Computed values

## F$_{9}$K$_{2}$Mn$_{3}$ [Cmmm, No. 65], double counting: following, bands: r2scan, kelvin: 600
r²SCAN+DMFT at 600 K results
share of a single magnetic ion species in the poorer gap edge's states by dynamical mean field theory (DMFT): 68 %

## Ni$_{5}$O$_{6}$ [C2/m, No. 12]
r²SCAN+DMFT at 600 K results
share of a single magnetic ion species in the poorer gap edge's states by dynamical mean field theory (DMFT): 29 %

## CaFe$_{2}$O$_{3}$ [Pmmn, No. 59]
PBEsol+DMFT at 600 K results
share of a single magnetic ion species in the poorer gap edge's states by dynamical mean field theory (DMFT): 0.00 %

## MgO$_{2}$V [P4/mmm, No. 123], double counting: following, bands: pbesol, kelvin: 600
PBEsol+DMFT at 600 K results
share of a single magnetic ion species in the poorer gap edge's states by dynamical mean field theory (DMFT): 84 %

## AlF$_{15}$Mn$_{4}$ [C2/c, No. 15], double counting: following, bands: r2scan, kelvin: 600
r²SCAN+DMFT at 600 K results
share of a single magnetic ion species in the poorer gap edge's states by dynamical mean field theory (DMFT): 82 %

## O$_{3}$Ti$_{2}$ [I$\bar{4}$2d, No. 122], double counting: following, bands: r2scan, kelvin: 600
r²SCAN+DMFT at 600 K results
share of a single magnetic ion species in the poorer gap edge's states by dynamical mean field theory (DMFT): 92 %

## CaFeO$_{2}$ [I4$_{1}$/amd, No. 141]
PBEsol+DMFT at 600 K results
share of a single magnetic ion species in the poorer gap edge's states by dynamical mean field theory (DMFT): 75 %

## α-Fe2O3 [R-3c]
PBEsol+DMFT at 600 K results
share of a single magnetic ion species in the poorer gap edge's states by dynamical mean field theory (DMFT): 40 %

## La$_{5}$O$_{12}$Ti$_{3}$ [P2$_{1}$/c, No. 14], double counting: following, bands: pbesol, kelvin: 600
PBEsol+DMFT at 600 K results
share of a single magnetic ion species in the poorer gap edge's states by dynamical mean field theory (DMFT): 66 %

## HO$_{2}$Ti [Pnma, No. 62], double counting: following, bands: pbesol, kelvin: 600
PBEsol+DMFT at 600 K results
share of a single magnetic ion species in the poorer gap edge's states by dynamical mean field theory (DMFT): 92 %

## CaO$_{2}$Ti [R$\bar{3}$m, No. 166], double counting: following, bands: r2scan, kelvin: 600
r²SCAN+DMFT at 600 K results
share of a single magnetic ion species in the poorer gap edge's states by dynamical mean field theory (DMFT): 0.00 %

## o-LiMnO$_{2}$, double counting: following, bands: pbesol, kelvin: 600
PBEsol+DMFT at 600 K results
share of a single magnetic ion species in the poorer gap edge's states by dynamical mean field theory (DMFT): 62 %